Simulation summary

When CoPt₃Ge₄ [Pm, no. 6] is calculated with r²SCAN, the density of states at the Fermi level is 0.23 per eV per atom.
When Y₃Ni₄Zn₂ [Amm2, no. 38] is calculated with r²SCAN, the Y 4d contribution to N(EF) in states per eV per Y atom is 0.83, the Ni 3d contribution to N(EF) in states per eV per Ni atom is 0.48 and the Zn 3d contribution to N(EF) in states per eV per Zn atom is 0.012.
We ran r²SCAN on NaPd₅As₂ [Immm, no. 71] and found that its reflectivity (450 nm) is 47 %, its reflectivity (550 nm) is 51 %, its reflectivity (633 nm) is 54 % and its reflectivity (650 nm) is 55 %.
We ran r²SCAN on Hf2NiPd [C2/m] and found that its CIE 1976 lightness is 77, its a* is 2, its CIELAB b* is 4 and its CIELAB chroma is 5.
We ran r²SCAN+rVV10 on C7H13NO4 [Pc] and found that its b-axis hole effective mass is 3.6 m_e, its mh at 4° to [001] is 9.5 m_e and its hole mass 4° off the bc-plane normal is 38 m_e.
We ran r²SCAN+rVV10 on BiSc₆Te₅ [C2/m, no. 12] and found that its absorption cross section per unit volume of a small sphere in water from 400 to 700 nm is 15 μm²/μm³ and its absorption cross section per unit volume of a small sphere in water from 700 to 1350 nm is 18 μm²/μm³.
We ran r²SCAN+SOC on HgCdCl2 [R-3m] and found that its energy separation of the spin-split valence bands is 0.00 meV, its valence-band spin-splitting coefficient α is 0.00 eV Å, its conduction-band spin splitting is 0.00 meV and its spin-splitting coefficient α for conduction electrons is 0.00 eV Å.
When AuAlO2 [R-3m] is calculated with r²SCAN, the formation enthalpy is -2.1 eV per atom.